Simulation summary

| Crystal | Space group | Case | experiment | Functional | Result |
|---|---|---|---|---|---|
| (010)-oriented Al1 Ga2 Ru3 surface | Cmmm, orthorhombic | 6.3 Å thin film | - | r2SCAN | N(E) within ~0.2 eV of E_F 0.935 states/eV per atom |
| (11-20)-oriented rhombohedral indium sesquioxide surface | - | 5.5 Å thin film | In2O3 (Ia-3): electron affinity 4.5 eV | r2SCAN | electron affinity (EA) 5.42 eV |